Computed values

[HSE06 + spin-orbit coupling] luzonite (Cu₃AsS₄): largest principal hole effective mass = 0.70 mₑ, density of states effective mass of holes = 1.3 mₑ, N_v at 300 K = 3.7e+19 cm⁻³
[HSE06 + spin-orbit coupling] CaAgP in P-62m: largest principal hole effective mass = 0.44 mₑ, density of states effective mass of holes = 0.18 mₑ, N_v at 300 K = 1.9e+18 cm⁻³
[DFT-HSE06] Nb3VS6 in P6322: largest principal hole effective mass = 0.17 mₑ, density of states effective mass of holes = 0.12 mₑ, N_v at 300 K = 1.1e+18 cm⁻³
[HSE06 + spin-orbit coupling] ordered Hg₀.₅Cd₀.₅Se in R3m, No. 160: largest principal hole effective mass = 0.88 mₑ, density of states effective mass of holes = 0.77 mₑ, N_v at 300 K = 1.7e+19 cm⁻³
[DFT-HSE06] FeV₂S₄ in C2/m, No. 12: largest principal hole effective mass = 2.5 mₑ, density of states effective mass of holes = 2.8 mₑ, N_v at 300 K = 1.2e+20 cm⁻³
[HSE06 + spin-orbit coupling] ZrAl₈C₇ in R-3m, No. 166: largest principal hole effective mass = 4.7 mₑ, density of states effective mass of holes = 2.7 mₑ, N_v at 300 K = 1.1e+20 cm⁻³
[DFT-HSE06] LaIrO5 in P-1: largest principal hole effective mass = 16 mₑ, density of states effective mass of holes = 3.9 mₑ, N_v at 300 K = 1.9e+20 cm⁻³
[DFT-HSE06] CaCu3V4O12 in R-3: largest principal hole effective mass = 4.0 mₑ, density of states effective mass of holes = 5.4 mₑ, N_v at 300 K = 3.2e+20 cm⁻³
[HSE06 + spin-orbit coupling] stannite Cu2HgSnSe4 in I-42m: largest principal hole effective mass = 0.70 mₑ, density of states effective mass of holes = 0.88 mₑ, N_v at 300 K = 2.1e+19 cm⁻³
[HSE06 + spin-orbit coupling] BiAsTe₃ in P2₁/m, No. 11: largest principal hole effective mass = 2.3 mₑ, density of states effective mass of holes = 1.9 mₑ, N_v at 300 K = 6.6e+19 cm⁻³
[HSE06 + spin-orbit coupling] PbO2 in Pnma: largest principal hole effective mass = 6.8 mₑ, density of states effective mass of holes = 5.0 mₑ, N_v at 300 K = 2.8e+20 cm⁻³
[DFT-HSE06] BaFe₂As₂ (Ba122) in I4/mmm, No. 139: largest principal hole effective mass = 8.4 mₑ, density of states effective mass of holes = 1.6 mₑ, N_v at 300 K = 5e+19 cm⁻³